DFT results

| Compound | Symmetry | Case | Functional | Remark | Result |
|---|---|---|---|---|---|
| amorphous InGaZnO4 quenched at 270 K/ps | - | Zn atom (bonded to 5 O; 2.48 Å from the defect) at interstitial H (charge +1; as a hydroxyl; nearest metals Zn at 2.5 Å, Ga at 2.6 Å, In at 2.6 Å, Zn at 2.9 Å and In at 3.1 Å) | LAK on r2SCAN geometries | such values missed their lab check; a learned potential made the glass | ⁶⁷Zn NQCC (C_Q) -7.9 MHz |
| a-InGaZnO (In:Ga:Zn = 3:2:1) with one O atom replaced by N | - | site average | r²SCAN | a learned potential made the glass; not checked against measurements, and a related check on crystals missed | ΔE_rxn of O vacancy filling (½N2 reference, charge 0 → -1, E_F = E_C, negative when favored) 0.25 eV; ΔE_rxn of O vacancy filling (½N2 reference, charge +2 → -1, E_F = E_C, negative when favored) 0.72 eV |
| hexagonal B2 Ti1 | P6/mmm | Co_{Ti} center | r²SCAN | - | QTAIM atomic charge q(Co) 0.70 e; magnetic moment on the Co atom 1.96 μ_B; defect relaxation volume -1.1 Å³; d_min(Co-B) 2.37 Å; d_min(Co-Ti) 3.02 Å |
| Ir | - | Cr_{Ir} center | GGA-PBEsol | it may have changed its form; this method missed its lab check | change in defect formation energy at +1.5% volumetric strain under hydrostatic deformation 89 meV; change in defect formation energy at +2% biaxial strain in the (111) plane 155 meV |